[TASK] V_O + 2 H near the a-HfO₂/a-SiO₂ interface, distance from interface 1 into the amorphous HfO₂: 0.3 Å (remark: one site in one model; a metastable level in HSE06; the glass itself may hold the carrier; the same calculation in HSE06 missed its lab check): transition level above valence band of amorphous HfO2 (+1/0) = 0.81 eV, transition level above valence band of amorphous HfO2 (0/-1) = 4.54 eV
[HSE06] hydrogen interstitial near the heterointerface of an amorphous HfO₂ film on amorphous Al₂O₃, 1.9 Å inside a-Al₂O₃ from interface 2, coordinated by 1 O (q = +1) or 2 Hf (q = -1) (remark: one site in one model; a metastable level; the H stays a proton, with its electrons on the stack's own atoms; its depth differs with its charge; this method missed its lab check): transition level above valence band of amorphous HfO2 (0/-1) = 2.46 eV, transition level below conduction band of amorphous HfO2 (0/-1) = 3.09 eV, transition level above valence band of amorphous Al2O3 (0/-1) = 2.29 eV, transition level below conduction band of amorphous Al2O3 (0/-1) = 3.14 eV